{"compound": "hexagonal close-packed Ru", "system": "(11-20) in-plane biaxial strain of -2.4%", "method": "r2SCAN", "lowest optical phonon at the zone centre (negative if imaginary) [cm⁻¹]": 210.9}
{"compound": "Al₂Nb₃HfC₂", "space_group": "P3m1", "method": "PBE", "energy of formation [eV per atom]": -0.63}
{"compound": "Ni₃Co₄Nd₂C₃", "space_group": "P6/mmm", "method": "PBE", "lattice constant a [Å]": 5.119, "lattice constant c [Å]": 12.51}
{"compound": "YSc₅N₆", "space_group": "C2/m", "method": "PBEsol", "shear modulus (Hill average) [GPa]": 153.9, "Young's modulus (Hill average) [GPa]": 368.5, "Poisson's ratio (Hill average)": 0.197, "longitudinal speed of sound in a polycrystal [km/s]": 9.304, "transverse speed of sound in a polycrystal [km/s]": 5.714, "elastic Debye temperature [K]": 827.6}